First-principles data

Formula & Symmetry & System & Functional & Remark & Result \\
\hline
gaseous Se(SiH3)Cl & - & name: chloro(silyl)selenium & ωB97X-D3(BJ) & - & zero point energy (ZPE) 0.741 eV; min. harmonic vib. freq. 117 cm⁻¹; highest harmonic frequency ω$_{max}$ 2285 cm⁻¹ \\
InGaZnO$_{4}$ quenched into the amorphous state at 270 K ps⁻¹ & - & H atom (neighbours Zn at 1.83 Å (which has 5 O), Ga at 2.04 Å (4 O); nearest O at 2.30 and 2.33 Å) with the most spin in its sphere at interstitial H (charge 0; as H on metal; nearest metals Zn at 1.8 Å, Ga at 2.0 Å, Zn at 2.7 Å, In at 3.1 Å and Ga at 3.1 Å) & HSE06 on r2SCAN geometries & a learned potential made the glass; the structure isn't a minimum in HSE06; this form is never the stable one in HSE06 & s-projected atomic spin population (PAW sphere) 0.282 electrons \\
amorphous multicomponent oxide with In, Ga and Zn cations in a mole ratio of 3:1:1 & - & O atom (bonded to 3 In and 1 Ga; 2.97 Å from the defect) at an O vacancy holding one H (charge +1; as H on metal; the missing O was bonded to 2 In and 1 Ga; nearest metals Ga at 1.6 Å, In at 2.2 Å, In at 2.6 Å, In at 3.2 Å and In at 3.6 Å) & r2SCAN & such values missed their lab check; a learned potential made the glass & ¹⁷O quadrupolar coupling constant C_Q -1.84 MHz; asymmetry parameter of the nuclear quadrupole interaction 0.37 \\
ferroelectric lithium tantalate & - & H$_\text{O}$ & r2SCAN with HSE06 band edges + a polaron self-interaction correction & the host's gap is unsure; this method missed its lab check & (+/0) CTL above the VBM 4.74 eV; (+/0) CTL below the CBM 0.70 eV \\
V_O in amorphous In-Ga-O (In:Ga = 1:5 at. ratio) & - & 180-atom sample no. 4 & HSE06 + transition-state theory with r2SCAN prefactors & a learned potential made the glass; not checked against measurements; corrected for the glass's own relaxation & log10 D (cm²/s) at 100 °C, E$_{F}$ at the CBM, with trapping in charge state 0 -21.7; log10 D (cm²/s) at 200 °C, E$_{F}$ at the CBM, with trapping in charge state 0 -17.2; log10 D (cm²/s) at 300 °C, E$_{F}$ at the CBM, with trapping in charge state 0 -14.2; log10 D (cm²/s) at 400 °C, E$_{F}$ at the CBM, with trapping in charge state 0 -12.1 \\
WF$_{6}$ on clean C54-TiSi$_{2}$(001) & - & coverage 0.64 per nm², reacted: split into WF4 (on Si and Ti), F (on Si and Ti) and F (on Ti), 2 W-F bonds opened & optB88-vdW & not checked against measurements; the thin slab distorts; the surface is metastable, as it has a lower form; other products may be lower & reaction energy for chemisorption from the gas, with reaction at the surface (negative = exothermic) -5.16 eV \\
RhCp(CO)2 adsorbed on Rh(111) & - & - & detailed balance with unit sticking on r2SCAN+rVV10//rev-vdW-DF2 & the same calculation in rev-vdW-DF2 missed its lab check on binding energies; the slab's lower magnetic state isn't used & log10 of the desorption rate constant in s⁻¹ at 200 °C -20.1; log10 of the desorption rate constant in s⁻¹ at 300 °C -13.5; log10 of the desorption rate constant in s⁻¹ at 400 °C -8.9 \\
VN & P-6m2 & W migration by the vacancy mechanism, on V's site, paired with a vacancy of V & optB86b-vdW on r2SCAN geometries & not checked against measurements & E$_{b}$(solute–vacancy), with E$_{b}$ > 0 for attraction 0.50 eV \\
elementary step cyclo[CH$_{2}$CH$_{2}$CH$_{2}$CH$_{2}$CH$_{2}$CH$_{2}$]* → cyclo[CH$_{2}$CH$_{2}$CH$_{2}$CH$_{2}$CH$_{2}$CH]* + H* on the Mo(321) surface & - & - & rev-vdW-DF2 & not checked against measurements & energy change of the surface reaction, each species adsorbed on its own -0.77 eV \\
trimethylsilylated α-cristobalite SiO$_{2}$(101) (2.4 OSiMe3/nm², 2.4 OH/nm²) & - & surface C atom (bonded to 2 H and Si, and to C of the adsorbate; 0.3 Å below the adsorbate-free surface's top heavy atom) beside reacted CF2 (turned into CHF2 (with H from the slab, on C)), coverage 0.61 per nm² & HSE06 ΔSCF on r2SCAN+rVV10 geometries & its lab check passed, but had no case like this; one of several forms of this termination; other products may be lower & C 1s BE (vs. E$_{vac}$ of the adsorbate-free surface, one-point calibration to experiment) 289.76 eV \\
gas-phase dissociative electron attachment e⁻ + i-C4H10 → tBu⁻ + H & - & parent molecule: isobutane & B2GP-PLYP-D3(BJ)//ωB97X-D3(BJ) & not checked against measurements & thermodynamic threshold (T = 0 K) 4.12 eV \\
incoming H atom adsorbed on Ir(111) with 6.8 CN per nm² already on the surface & - & 1.03 nm² cell & RPBE//rev-vdW-DF2 & the same calculation in rev-vdW-DF2 missed its lab check on clean surfaces; the layer rearranges into a higher form than its reference, and a lower one may exist; the search may have missed a lower arrangement of the layer & formation energy E$_{f}$ with respect to gaseous H$_{2}$ -0.19 eV; change in adsorption energy relative to the clean surface (positive = weaker binding) 0.18 eV \\
silicon–vanadium neutral-atom pair in isolation & - & lowest electronic state found, head-on collision, by centre-of-mass energy & scalar-relativistic MP2 & not checked against measurements & turning-point distance for a collision energy of 1 eV 1.743 angstrom; turning-point distance for a collision energy of 3 eV 1.619 angstrom; turning-point distance for a collision energy of 10 eV 1.402 angstrom; turning-point distance for a collision energy of 30 eV 1.163 angstrom; turning-point distance for a collision energy of 100 eV 0.916 angstrom; turning-point distance for a collision energy of 300 eV 0.672 angstrom \\
H-terminated Si$_{0.5}$Ge$_{0.5}$(100)-(2×1) (one H per dimer atom) & - & reaction aniline → NHPh* + H* (by N-H scission, opening one of the surface's Si-Ge bonds), 1.22 nm² cell & ωB97M-V//r2SCAN+rVV10 & r2SCAN+rVV10 missed its lab check on barriers; one random arrangement of the alloy & activation barrier relative to the adsorbed state 0.92 eV; apparent activation energy relative to the separated reactants 0.43 eV \\
HfO2 & - & recoiling O atom, monoclinic baddeleyite structure, axes a < b < c, β = 99°, bonded to 4 Hf, 192-atom cell at 0 K, kicked about 3° off [001], 50° from pointing at a bonded neighbour, on a line that passes 0.2 Å from the O atom 2.6 Å ahead, one trajectory after a recoil of 20.6 eV & r2SCAN molecular dynamics & may be off, as a trajectory didn't conserve energy well & E$_{pot}$(t = 314.03 fs) − E$_{pot}$(perfect crystal) 13.70 eV; E$_{pot}$(t = 467.78 fs) − E$_{pot}$(perfect crystal) 12.19 eV; E$_{pot}$(t = 704.02 fs) − E$_{pot}$(perfect crystal) 8.80 eV \\
lone In adatom on the bare (001) facet of tetragonal W$_{2}$N (isotypic with β-Mo$_{2}$N) & - & unreacted with the surface & PBEsol & the same calculation in r2SCAN+rVV10 missed its lab check; the surface is metastable, as it has a lower form & adatom binding energy E$_{b}$, free-atom reference (positive = bound) 3.51 eV \\
TaC & Fm-3m & O migration by the interstitial mechanism & RPBE + harmonic transition-state theory on rescaled r2SCAN geometries and vibrations & not checked against measurements; most of the impurity would be trapped at vacancies, so a measured diffusivity would be lower & log10 diffusivity (m²/s, T = 100 °C) -18.4; log10 diffusivity (m²/s, T = 400 °C) -13.2; log10 diffusivity (m²/s, T = 800 °C) -10.8; activation energy for diffusion from the Arrhenius slope at 400 °C 0.87 eV; log10 of the diffusion pre-exponential factor D$_{0}$ (m²/s) at 400 °C -6.7 \\
corundum-type gallia & - & F$_\text{i}$ & r2SCAN with HSE06 band edges & a lower state may be missing; a charge may not be stable; the host's gap may be too narrow; the carriers probably lie mostly on the host's atoms; the guest may have taken a host atom's site & (3+/2+) CTL above the VBM 0.82 eV; (3+/2+) CTL below the CBM 3.81 eV; (2+/+) CTL above the VBM 0.98 eV; (2+/+) CTL below the CBM 3.66 eV \\
a 4-layer stack of MoSe2 in AbA BaB AbA BaB stacking & - & sites lettered from the bottom, anions in capitals & rev-vdW-DF2 with spin-orbit coupling & not checked against measurements & CBM weight on layer 1 from the bottom 14 %; CBM weight on layer 2 from the bottom 36 %; CBM weight on layer 3 from the bottom 36 %; CBM weight on layer 4 from the bottom 14 % \\
aqueous cleavage of the As-O bond of As(OH)2-OAs(OH)2 (a cluster model of the native oxide of a III-V compound of As) by H2O2 (keeping its O-O bond) & - & 3 further explicit waters, etchant at 1 mol/L, direct path with no adduct & ωB97M-V/SMD//B3LYP-D4 & this method missed its lab check; the change with temperature is unreliable; a lower path may exist & Gibbs free energy barrier at 80 °C (largest rise from the reactants or any preceding minimum) 98.8 kJ mol⁻¹; log10 of the pseudo-first-order Eyring rate constant per bond in s⁻¹ at 80 °C and 1 mol/L etchant -1.7 \\
Cu$_{2}$O(100) surface bearing 5.6 bridging OH groups per nm², representing the native oxide of copper & - & (cyclopentadienyl)tris(dimethylamido)hafnium adsorbed, 1.43 nm² cell & r2SCAN+rVV10 & - & Δμ per cell on adsorption (positive for positive end outward) 0.36 e Å; ΔZPE for adsorption 0.03 eV; harmonic adsorption entropy at 250 °C and 1 bar -225 J/(mol K) \\
dimerized Ge(100)-(2×1) with one terminal Ge-Cl bond per dimer atom & - & etch step (*Ge)2(*GeCl)GeCl + MeOH(g) → (*Ge)2(*GeCl)Ge(OCH3) + HCl(g) (MeOH replacing Cl), 1.28 nm² cell & RPBE//r2SCAN+rVV10 & r2SCAN+rVV10 missed its lab check on barriers; the saddle may be that of another motion & E$_{a}$ (from the adsorbed state) 0.65 eV; E$_{TS}$ (relative to separated reactants) 1.03 eV; transition-state energy relative to the adsorbed products 0.36 eV; overall energy barrier (largest increase from any state to a subsequent one, including desorption) 1.10 eV \\
amorphous multicomponent oxide with In, Ga and Zn cations in a mole ratio of 5:1:6 & - & H atom (neighbours Zn at 1.78 Å (which has 4 O), Zn at 1.91 Å (4 O), In at 2.09 Å (5 O), Zn at 2.15 Å (5 O); nearest O at 2.14 and 2.27 Å) with the most spin in its sphere at interstitial H (charge 0; as H on metal; nearest metals Zn at 1.8 Å, Zn at 1.9 Å, In at 2.1 Å, Zn at 2.1 Å and In at 3.2 Å) & r2SCAN & a learned potential made the glass; the structure isn't a minimum in HSE06; this form is never the stable one in HSE06 & s-projected atomic spin population (PAW sphere) 0.173 electrons \\
hexagonal Ag5 Sr1 & P6/mmm & r2SCAN structure & LAK & - & resistivity–mean free path product for transport along a, constant-λ approximation 14.6 ×10⁻¹⁶ Ω m²; ρλ along the c axis at constant λ 8.02 ×10⁻¹⁶ Ω m²; resistivity scaling figure of merit ρλ (constant-λ approximation, from orientation-averaged σ) 11.5 ×10⁻¹⁶ Ω m² \\